Calculated properties

Formula, Space group, Case, Theory, Result, experimental value
chalcopyrite BeSnAs2, "I-42d, #122", -, Boltzmann equation in the hybrid HSE06, "wave-like tunneling fraction of κL at 300 K from the Boltzmann transport equation with HSE06 0.45 %; maximum-to-minimum directional phonon thermal conductivity ratio at 300 K from HSE06 1.13; HSE06 lattice thermal conductivity along the least conductive direction at 300 K 24.99 W/m-K; mean phonon Γ/ω (HSE06, 300 K) 0.3 %; average κL at 300 K (HSE06, BTE) 27.15 W/m-K", -
double perovskite NaLa2TaO6, -, -, DFT (r2SCAN), crystallographic density Dx 6.91 g/cm³; energy relative to competing phases -5 meV atom⁻¹; E_coh 6.75 eV atom⁻¹, -
LuTiSbO6, "P312, #149", -, TASK, theoretical min. direct gap minus Eg (TASK mGGA) 0.04 eV, -
chalcopyrite LiInSe2, -, -, HSE06+D3, theoretical electronic band gap 2.72 eV, LiInSe2 (Pna21): band gap = 2.86 eV
CsNdHgSe3, "Cmcm, #63", -, "DEVSIM, from AMSET on HSE06's bands", on-state current of the n-type transistor 414 μA/μm, -
Cu3Au-type ScIr3, -, (211) face, DFT (r2SCAN), surface energy per unit area 2.52 J m-2, -
thiospinel ZnCo2S4, -, -, TASK, theoretical min. direct gap minus Eg (TASK mGGA) 0.14 eV, -
Sr3Ga2Ge4O14, "C2, #5", -, Boltzmann equation in r²SCAN, "wave-like tunneling fraction of the lattice thermal conductivity at 300 K from the Boltzmann transport equation with r2SCAN 26.81 %; κL,max/κL,min at 300 K (r2SCAN, BTE) 1.66; lattice thermal conductivity along the least conductive direction at 300 K (BTE, r2SCAN) 1.49 W/m-K; mean ratio of phonon line width to phonon frequency at 300 K (DFT-BTE, r2SCAN) 2.90 %; direction-averaged lattice contribution to the thermal conductivity at 300 K from Boltzmann transport theory at the r2SCAN level 1.92 W/m-K; average lattice thermal conductivity at 300 K for a grain size of 20 nm (r2SCAN) 1.32 W/m-K", -